Simulation summary

β-gallium(III) oxide, indium–zirconium complex (In(Ga)–Zr(Ga)), +1 charge state, on the gallium site with 6 oxygen neighbors between 1.94 and 2.07 Å by DFT (r2SCAN) (remark: such values missed their lab check, which had only other elements) → Ga 2p EB(defective) − EB(pristine) in the initial-state picture for an atom 2.7 Å from the defect centre 0.46 eV, Ga 2p EB(defective) − EB(pristine) in the initial-state picture for an atom 2.8 Å from the defect centre 0.37 eV, gallium 2p initial-state core-level shift (CLS) in binding energy with respect to the pristine crystal, for the one atom with the lower value among 2 inequivalent types 4.1 Å from the center of the defect 0.23 eV, Ga 2p BE shift vs. defect-free bulk in the initial-state approximation (single atom 4.1 Å from the defect centre, higher-valued of 2 environments at this distance) 0.45 eV, Ga 2p EB(defective) − EB(pristine) in the initial-state picture for an atom 4.2 Å from the defect centre 0.51 eV, Ga 2p EB(defective) − EB(pristine) in the initial-state picture for an atom 4.8 Å from the defect centre 0.47 eV
gallium(III) nitride, calcium–hydrogen complex (Ca(Ga)–Hᵢ), charge state 0 by DFT (r2SCAN) (remark: such values missed their lab check, which had only other elements) → Ga 2p EB(defective) − EB(pristine) in the initial-state picture for an atom 2.1 Å from the defect centre 0.39 eV, initial-state contribution to the Ga 2p XPS binding-energy shift from the pristine crystal, averaged over 2 atoms 2.2 Å from the defect centre 0.42 eV, initial-state contribution to the Ga 2p XPS binding-energy shift from the pristine crystal, averaged over 3 atoms 3.9 Å from the defect centre 0.16 eV
gallium(III) arsenide, gallium–zinc complex (Ga(As)–Zn(Ga)), charge state -1 by DFT (r2SCAN) (remark: such values missed their lab check, which had only other elements; one k-point can split like atoms by about 0.3 eV) → Ga 2p EB(defective) − EB(pristine) in the initial-state picture for an atom 1.5 Å from the defect centre -1.03 eV, initial-state contribution to the Ga 2p XPS binding-energy shift from the pristine crystal, averaged over 3 atoms 3.1 Å from the defect centre -0.82 eV, initial-state contribution to the Ga 2p XPS binding-energy shift from the pristine crystal, averaged over 2 atoms 4.2 Å from the defect centre -0.26 eV, initial-state contribution to the Ga 2p XPS binding-energy shift from the pristine crystal, averaged over 3 atoms 5.0 Å from the defect centre -0.12 eV